DFT (PBEsol) run on AuInTe₂ (space group R3m), silver substituting for gold (AgAu), site fraction 1/7 finished: density of states within about 0.4 eV of the Fermi level = 0.223 states/eV per atom
DFT (PBEsol) run on CoPtGeSi (space group P21), (001) surface, 11.0 Å film finished: surface energy = 1.10 J/m²
r2SCAN+D3(BJ) run on boron thiophosphate (space group I222), neutral phosphorus on the sulfur site (PS), (001) biaxial strain ε = +2.4%, 36-atom cell, relative to the pure elements (remark: doubtful: it includes the strain energy of another functional's geometry) finished: formation energy = 1.86 eV
PBE+D3 run on (101̄0) Li₃LaBi₂ surface (space group P3̄m1), film 16.2 angstroms in thickness finished: work function = 3.69 eV
DFT (PBEsol) run on D03 Mg₃La, neodymium substituting for lanthanum (NdLa), site fraction 1/8 (remark: doubtful) finished: density of states within about 0.4 eV of the Fermi level = 0.683 states/eV per atom, spin polarisation near the Fermi level = 26.42 %
DFT (PBE) run on PbSiGe₂ (space group P3m1), neutral missing germanium atom (VGe) (next to 1 Pb and 3 Si), 32-atom host supercell, chemical potentials taken from the elemental phases finished: formation energy = 0.49 eV
DFT-LDA run on (112̄0) Ga₄AlN₃P₂ surface (space group R3m), film 5.1 angstroms in thickness finished: theoretical smallest direct gap = 0.841 eV
DFT (PBE) run on Zr₂HfSnTe₈ (space group P2/m), two-dimensional crystal, 1L finished: density of states within about 0.2 eV of the Fermi level = 0.291 states/eV per atom